Simulation summary

1. Si(100)-(2×1), with one OH and one H on each dimer, and every OH on the same side of the row, surface O atom (bonded to H, and to Si of the adsorbate; donating an H bond to O; 0.6 Å above the adsorbate-free surface's top heavy atom) beside reacted SiCl2 (turned into Cl2HOSi (with OH from the slab, on Si)), coverage 0.85 per nm²: HSE06 ΔSCF on r²SCAN+rVV10 geometries (remark: its lab check passed, but had no case like this; the surface is metastable, as it has a lower form; other products may be lower) O 1s binding energy (referenced to the vacuum level of the adsorbate-free surface, calibrated to one measured line) 536.48 eV
2. monoclinic ZrO2(001) hydroxylated to 7.5 bridged OH groups/nm², surface O atom (bonded to H and 2 Zr, and to Hf of the adsorbate; 0.2 Å above the adsorbate-free surface's top heavy atom) beside the adsorbed product of the step O-Hf(NEtMe)3* + H2O → O-Hf(NEtMe)2(OH)* + HNEtMe (earlier: Hf(NEtMe)4 binds at O-H and loses NEtMe as HNEtMe), coverage = 0.93/nm2: HSE06 ΔSCF on r²SCAN+rVV10 geometries (remark: its lab check passed, but had no case like this; the product may have lower forms) O 1s binding energy (referenced to the vacuum level of the adsorbate-free surface, calibrated to one measured line) 537.17 eV, O 1s binding energy shift relative to the substrate peak 2.12 eV
3. clean anatase TiO2(101) surface, surface O atom (bonded to 2 Ti, and to Cl of the adsorbate; 0.1 Å above the adsorbate-free surface's top heavy atom) beside reacted ClF3 (split into ClF2 (on O) and F (on Ti)), coverage = 0.86/nm2: r²SCAN ΔSCF on r²SCAN+rVV10 geometries (remark: its lab check passed, but had no case like this; other products may be lower) O 1s binding energy (referenced to the vacuum level of the adsorbate-free surface, calibrated to one measured line) 536.49 eV, O 1s binding energy shift relative to the substrate peak 0.91 eV, initial-state contribution to the O 1s core-level shift relative to the substrate peak 0.66 eV, O 1s core-level shift from the substrate line (final-state part only) 0.25 eV
4. hydroxylated monoclinic HfO2(-111) surface (2.3 terminal OH/nm², 2.3 bridging OH/nm²), surface O atom (bonded to H and Hf, and to Ge of the adsorbate; 0.2 Å above the adsorbate-free surface's top heavy atom) beside intact adsorbed GeCl4, coverage = 0.76/nm2: HSE06 ΔSCF on r²SCAN+rVV10 geometries (remark: its lab check passed, but had no case like this; at best metastable, as a reacted form is lower) O 1s binding energy (referenced to the vacuum level of the adsorbate-free surface, calibrated to one measured line) 537.30 eV, O 1s binding energy shift relative to the substrate peak 2.10 eV